Calculated properties

Pt3Al [Pm-3m], cell parameters taken from Pt3Ni / GGA-PBE / density of states within about 0.2 eV of the Fermi level: 0.664 states/eV per atom / mean Fermi velocity: 3.843 10⁵ m/s
Pd2Ni2GeSi3 [Pm] / DFT-LDA / density of states within about 0.2 eV of the Fermi level: 0.342 states/eV per atom
Ta4MoS10, two-dimensional crystal / r²SCAN / density of states within about 0.2 eV of the Fermi level: 0.438 states/eV per atom
hexagonal close-packed La, under biaxial strain of +1.6% in the (0001) plane / r²SCAN / density of states within about 0.2 eV of the Fermi level: 1.953 states/eV per atom / mean Fermi velocity: 3.473 10⁵ m/s / energy relative to the unstrained cell: 3.299 meV/atom / mean in-plane stress, positive in tension: 0.815 GPa
CaHgH3 [R3c] / PBE+D3(BJ) / density of states within about 0.2 eV of the Fermi level: 0.181 states/eV per atom
NaGaSSe [P3m1], on the lattice of AgGaSSe / PBE+D3 / density of states within about 0.2 eV of the Fermi level: 0.693 states/eV per atom
Cd2Au [I4/mcm] / AM05 / density of states within about 0.2 eV of the Fermi level: 0.345 states/eV per atom
ScInGe [F-43m] / vdW-DF-cx / density of states within about 0.2 eV of the Fermi level: 0.985 states/eV per atom / mean Fermi velocity: 4.178 10⁵ m/s
CuO [P42/mnm] / GGA-PBEsol / density of states within about 0.2 eV of the Fermi level: 0.953 states/eV per atom
NbMoO5 [Amm2] / r²SCAN / density of states within about 0.2 eV of the Fermi level: 0.146 states/eV per atom / spin polarisation near the Fermi level: 53.79 % / largest spin moment on one atom: 0.797 μB
Ta4Ru2N3 [C2/m] / r²SCAN / density of states within about 0.2 eV of the Fermi level: 0.560 states/eV per atom
Ba2CoNbO6 [P4/mmm] / DFT-LDA / density of states within about 0.2 eV of the Fermi level: 0.293 states/eV per atom / largest spin moment on one atom: 2.343 μB